First-principles data

- SrNb2O6 in P21/c, O vacancy, site 4e at 0.25 0.14 0.37: r²SCAN with HSE06 band edges (remark: further charges may be stable) luminescence band width at room temperature for capture of a hole by the defect with charge +1 0.57 eV
- zinc-blende CdS in F-43m, interstitial Ti: r²SCAN with HSE06 band edges (remark: further charges may be stable) luminescence band width at room temperature for capture of a hole by the defect with charge +2 0.46 eV